r²SCAN+U predicts that RbCoCrF6 [C2/m] has a hull distance of 0.0 meV/atom and a density of 3.78 g/cm3. r2SCAN predicts that BaCa2(PO4)2 [R-3] has an elastic stiffness constant C15 of -3.0 GPa. r²SCAN shifted to the HSE06 gap gives Na6Mg2(CO3)4(SO4) [Fd-3] a lowest photon energy with direct absorption coefficient α_dir ≥ 10 μm⁻¹ of 8.63 eV, a linear absorption coefficient (direct transitions, 589 nm) of 0.00 per μm and a limiting efficiency of a 0.5-micrometre-thick solar cell based on the direct absorption spectrum of 0.0 %. r2SCAN predicts that CrRuAs2 [Pmn21] has a log-log slope of magnetic moment versus volume of 0.97 and a bulk modulus (K) of 138 GPa.